When the reaction SiF2* → SiF* + F* on Ru/Si-terminated CsCl-type RuSi(110) is calculated with r²SCAN+rVV10//rev-vdW-DF2 (remark: the same calculation in rev-vdW-DF2 missed its lab check; no saddle, and the path may rise further), the barrier along the proposed path, relative to the adsorbed reactant is 0.95 eV and the highest energy on the proposed pathway, relative to the vapor-phase reactant is -1.79 eV.

When O-deficient monoclinic Hf0.75Zr0.25O2 (P21/c) with 1.56% of O sites vacant and uncompensated (zero stress, one Hf24Zr8O63 special quasirandom structure (SQS)) is calculated with r²SCAN+rVV10, the theoretical density is 9.092 g/cm³ and the effective polar-mode frequency is 350 cm^-1.

When the gas-phase ion-pair formation e⁻ + SiCl2(NHMe2) → SiCl(NHMe2)⁺ + Cl⁻ + e⁻ is calculated with r²SCAN-D4//ωB97X-D3(BJ) (remark: not checked against measurements), the 0 K thermochemical threshold energy is 6.89 eV.

When cyclo[C(CH)CHCHCHCHCH]* on Mo(110) is calculated with rev-vdW-DF2 (remark: this method missed its lab check), the formation energy referenced to gas-phase CH4 and H2 is 4.81 eV.

When gaseous COI2 (name: diiodooxocarbon) is calculated with ωB97M-V without VV10//ωB97X-D3(BJ), the μ_tot is 1.37 D.

We ran transition-state theory on RPBE//r²SCAN+rVV10 on the reaction SiH3Cl(g) → SiH2Cl* + H* (dissociative adsorption) at two neighbouring atoms of a step's edge (bare Si and bare Si) on Si(001)-(2×1) with SB steps lacking rebonded edge atoms and H passivation away from the reaction site (4.73 nm² supercell) (remark: r2SCAN+rVV10 missed its lab check on barriers; a spin crossing wasn't calculated; its electronic state is in doubt) and found that its base-10 logarithm of the per-site rate (s⁻¹, per free site) of barrier crossing from the gas at 1 Torr and 400 °C is -0.7, its base-10 logarithm of the per-site rate (s⁻¹, per free site) of barrier crossing from the gas at 1 Torr and 600 °C is 0.2, its base-10 logarithm of the per-site rate (s⁻¹, per free site) of barrier crossing from the gas at 1 Torr and 800 °C is 0.7 and its base-10 logarithm of the per-site rate (s⁻¹, per free site) of barrier crossing from the gas at 1 Torr and 1000 °C is 1.2.

We ran DFT (PBEsol) on tantalum [Im-3m, cubic] (under (001)[100] shear, all other stress components relaxed) (remark: the same calculation in r2SCAN missed its lab check; the crystal gives way abruptly) and found that its ideal shear strength τ_max (first peak of true stress vs. strain) is 14.9 GPa.

When the elementary step CH2CHCH2O* + O* → CH2CHCHO* + OH* on Cu(111) is calculated with r²SCAN+rVV10//rev-vdW-DF2 (remark: not checked against measurements), the energy change of the surface reaction, each species adsorbed on its own is -0.45 eV.

When strontium substituting for aluminum at the 180-degree domain wall on (10-10) in wurtzite AlN (zigzag inversion domain boundary (IDB*), charge state q = -1, one defect per 93 Å² of wall, planar wall motion) is calculated with LDA on r²SCAN+rVV10 geometries (remark: not checked against measurements), the pristine-wall migration barrier for the same area of wall is 2.976 eV.

We ran B2GP-PLYP-D3(BJ)//ωB97X-D3(BJ) on the gas-phase dissociative electron attachment e⁻ + Si(NCO)4 → Si(NCO)3 + NCO⁻ (remark: not checked against measurements) and found that its 0 K thermochemical threshold energy is 1.83 eV.

We ran PBEsol on r²SCAN geometries on one Rh interstitial in organosilicate glass (SiCOH) with one CH3 per Si (charge state 0, ground-state site in each structural model, averaged over models) (remark: not checked against measurements; the glass is a bond-switching model) and found that its incorporation energy with respect to bulk Rh is 3.68 eV and its solution energy with a gas-phase Rh atom as reference is -2.99 eV.

When a Sb atom occupying an Al lattice site in α-alumina (charge +1, spin 1/2, about C3 symmetry, nucleus: Al with 6 O at 1.83 to 2.00 Å, 3.47 Å from the atom with the most spin, mean of 3 alike) is calculated with PBEsol on HSE06 geometries (remark: this charge is never the stable one; the isotropic part lacks core polarization), the a_iso(²⁷Al) is -1.21 MHz and the ²⁷Al anisotropic hyperfine constant b (A∥ = a + 2b) is 0.49 MHz.

We ran r2SCAN meta-GGA on an In atom (bonded to 5 O; 2.52 Å from the defect) at interstitial H (charge -1; as H on metal; nearest metals Ga at 1.5 Å, Ga at 2.5 Å, In at 2.5 Å, Ga at 3.0 Å and Ga at 3.2 Å) in amorphous In-Ga-O with In:Ga = 1:5 (remark: such values missed their lab check, which had only other elements; a learned potential made the glass; usually not the lowest form at this charge; includes a lasting rearrangement of the glass) and found that its indium-115 quadrupolar coupling C_Q is -129 MHz and its EFG asymmetry parameter η is 0.69.

When an H atom (neighbours Ga at 1.64 Å (which has 3 O), Ga at 1.80 Å (3 O); nearest O at 2.67 and 2.82 Å) at an O vacancy holding one H (charge +1; as H on metal; the missing O was bonded to 2 Ga and 1 Zn; nearest metals Ga at 1.8 Å, Ga at 1.9 Å, Zn at 2.6 Å, Zn at 3.0 Å and Zn at 3.2 Å) in low-density a-InGaZnO4 (ρ = 5.24 g/cm³) is calculated with LAK on r²SCAN geometries (remark: such values missed their lab check, which had only other elements; a learned potential made the glass), the C_Q (e²qQ/h) of ²H is 0.066 MHz and the EFG asymmetry parameter η is 0.40.

When an O atom (in CH2O; bonded to C, and to Si of the surface) of reacted HCHO (inserted into a surface Si-O bond) on amorphous SiO2 with 4.1 OH per nm² (coverage 0.69 per nm²) is calculated with HSE06 ΔSCF on r²SCAN+rVV10 geometries (remark: not checked against measurements; one small patch, and a learned potential made the glass; the surface is metastable, as it has a lower form; other products may be lower), the O 1s core-electron binding energy shift (ΔCEBE) relative to O bound to C in an isolated HCHO molecule is -0.96 eV.

When titanium nitride [Fm-3m, cubic] is calculated with PBEsol on r²SCAN geometries, the heat of formation is -1.93 eV per atom. In the lab, TiN (Fm-3m) shows a formation enthalpy of -337.86 kJ/mol (298 K).